DFT results

tetragonal intermetallic IrPtSn₄ [P4/mmm, No. 123], (101) facet, 7.4 Å slab
functional: r2SCAN+rVV10
surface energy σ: 0.89 J m⁻²